Simulation summary

Calculations on Cr3NbHf2N6 [P3m1] with DFT (LDA) (remark: doubtful: it includes the strain energy of another functional's geometry) yield a ΔE_f of -1.3 eV per atom.
Calculations on Ni₃ZnAl₂ [P4/mmm] with RPA@r²SCAN yield a ΔE_f of -0.5 eV per atom.
With PET-MAD-S 1.6 (machine-learned potential), we obtain for In₄SnS₄ [Pa3̄] a ΔE_f of -0.7 eV per atom.
Calculations on Zr₃MoC₄ [I4/mmm] with DFT-r2SCAN yield a ΔE_f of -0.8 eV per atom.
Calculations on Zr₄C₂TeSe [P6̄m2] with DFT-PBEsol yield a ΔE_f of -1.2 eV per atom.
Calculations on La₂FeCdO₆ [R3̄] with DFT-PBEsol (remark: doubtful) yield a ΔE_f of -2.4 eV per atom.
With rVV10, we obtain for W₃MoS₆Se₂ [P3m1] a ΔE_f of -0.8 eV per atom.
With TM, we obtain for Cr₂Rh₃ [I4/mmm] (remark: doubtful: it includes the strain energy of another functional's geometry) a ΔE_f of 0.1 eV per atom.
With SevenNet-l3i5+D3(BJ) (machine-learned potential), we obtain for LaBaO₂Br [I4mm] a ΔE_f of -3.0 eV per atom.
Calculations on HfZr₂TiN₂ [Amm2] with DFT-HSE06 (remark: doubtful: it includes the strain energy of another functional's geometry) yield a ΔE_f of -1.4 eV per atom.
Calculations on PuNi3-type YNi₃ with WC (remark: doubtful: it includes the strain energy of another functional's geometry) yield a ΔE_f of -0.4 eV per atom.
Calculations on CaCu₂GeSe₄ [I4̄] with DFT-r2SCAN yield a ΔE_f of -0.7 eV per atom.
Calculations on MoGa6 [Fm-3m] with DFT-r2SCAN yield a ΔE_f of 0.1 eV per atom.
With DFT-HSE06, we obtain for FeCo₆Ge [P6̄m2] (remark: doubtful: it includes the strain energy of another functional's geometry) a ΔE_f of 0.0 eV per atom.
With DFT-PBEsol, we obtain for EuPd5 [P6/mmm] a ΔE_f of -0.4 eV per atom.
With DFT-HSE06, we obtain for Zr₂Fe₂GeSb [I4̄2d] (remark: doubtful: it includes the strain energy of another functional's geometry) a ΔE_f of -0.3 eV per atom.
Calculations on SnGeSSe [P2/m] with DFT-HSE06 (remark: doubtful: it includes the strain energy of another functional's geometry) yield a ΔE_f of -0.2 eV per atom.
With MACE-MPA-0 (machine-learned potential), we obtain for BaNiGe₂ [Cmcm] a ΔE_f of -0.4 eV per atom.
With PET-MAD-S 1.6 (machine-learned potential), we obtain for Hf₃NbC₂Si₂ [P3̄m1] (P3̄m1-ordered, unlike-pair fraction 0%) a ΔE_f of -0.8 eV per atom.
Calculations on Pd3Ga [P63/mmc] with DFT-r2SCAN yield a ΔE_f of -0.5 eV per atom.
Calculations on PdCo₂PtGe₂ [Amm2] with MACE-MPA-0 (machine-learned potential) yield a ΔE_f of -0.1 eV per atom.
Calculations on La4RhCu3 [Pmm2] with DFT-HSE06 yield a ΔE_f of -0.4 eV per atom.
With r²SCAN+rVV10, we obtain for CaCdZn2O4 [P3m1] (remark: doubtful: it includes the strain energy of another functional's geometry) a ΔE_f of -1.8 eV per atom.
Calculations on Mg2GeSiN4 [I-42m] with RPA@r²SCAN yield a ΔE_f of -0.9 eV per atom.